First-principles data

RuO3(OH)* + H* → RuO3* + H2O* on Ru(0001) by r²SCAN+rVV10//rev-vdW-DF2 (remark: this method puts whole depositions too far uphill) -> reaction energy relative to isolated adsorbed species, without coadsorbate interactions 0.25 eV
chlorinated m-HfO2(-111) with 9.2 Cl/nm², reaction Hf(NMe2)2* + 2 Cl* → Hf vacancy + HfCl2(NMe2)2(g) at a top Hf atom (originally bonded to 4 O and 3 Cl), 1.31 nm² cell by rev-vdW-DF2//r²SCAN+rVV10 (remark: not checked against measurements; includes the strain of a crowded layer; may include a rearrangement of the surface) -> etch product desorption energy 1.38 eV
one W atom on free-standing monolayer 1H-MoS2 with one S vacancy in the upper face, where it lands from above, in a periodic sheet of 80 atoms by r²SCAN+rVV10 -> top filled electronic level, measured from the vacuum level on the side where the atom sits -5.13 eV, energy of the lowest unoccupied state referenced to the atom-side vacuum level -4.43 eV
single-layer MoS2 nanosheet, one impact of a neutral 5 eV H atom, incident along the normal, aimed at a point 0.1 Å from the highest Mo atom, on a line that passes 1.77 Å from S at the top and 1.80 Å from S at the top, slab at 0 K, depths below the host's highest atom, negative above it by r²SCAN molecular dynamics (remark: one trajectory, not a mean) -> kinetic energy of the substrate at t = 65.2 fs 0.11 eV